Q: What does GGA-PBEsol give for tetragonal Tl3BrI2 in P4/mmm, tetragonal?
A: The volume per atom is 33.6 Å^3/atom.

Q: What does PET-OMat-S (machine-learned potential) give for orthorhombic BAl3As4 in Amm2, orthorhombic (Amm2 ordering)?
A: The volume per atom is 21.1 Å^3/atom.

Q: What does GGA-PBE give for tetragonal Ho2CoIn8 in P4/mmm, tetragonal?
A: The volume per atom is 23.4 Å^3/atom.

Task: estimate the GGA-PBE result for orthorhombic ordered Ge0.5Si0.5O2 in Pmmm, orthorhombic.
Answer: volume per atom 8.9 Å^3/atom